DFT results

[DD-PBE0 on HSE06 geometries] zircon-type hafnium orthosilicate, point defect V_Si, charge +1, spin 3/2, about Cs symmetry, nucleus: Hf with 8 O at 2.11 to 2.22 Å, 4.63 Å from the atom with the most spin (remark: this charge is never the stable one; a lower, rearranged state exists; the state is in doubt; the ground state is unsure; the isotropic part lacks core polarization): isotropic hyperfine coupling constant of ¹⁷⁷Hf = -5.61 MHz, axial part (A∥ − A_iso)/2 of the ¹⁷⁷Hf hyperfine tensor = -0.28 MHz
[PBEsol on HSE06 geometries] hafnium zirconate (Pc), point defect La_Hf, polar orthorhombic phase, Hf and Zr in alternate (001) planes, charge 0, spin 1/2, about C1 symmetry, nucleus: Hf with 7 O at 2.09 to 2.20 Å, 2.13 Å from the atom with the most spin (remark: a lower, rearranged state exists; the defect's images may have set the spin's place; the isotropic part lacks core polarization): isotropic hyperfine coupling constant of ¹⁷⁷Hf = -13.3 MHz, axial part (A∥ − A_iso)/2 of the ¹⁷⁷Hf hyperfine tensor = -0.36 MHz
[PBEsol on HSE06 geometries] monoclinic hafnium dioxide (P2_1/c), point defect Cu_Hf, charge -1, spin 1, about C1 symmetry, nucleus: Hf with 7 O at 2.03 to 2.26 Å, 3.79 Å from the atom with the most spin (remark: hardly checked against measurements for such a metal; the ground state is unsure; the isotropic part lacks core polarization): isotropic hyperfine coupling constant of ¹⁷⁷Hf = 14.6 MHz, axial part (A∥ − A_iso)/2 of the ¹⁷⁷Hf hyperfine tensor = 1.43 MHz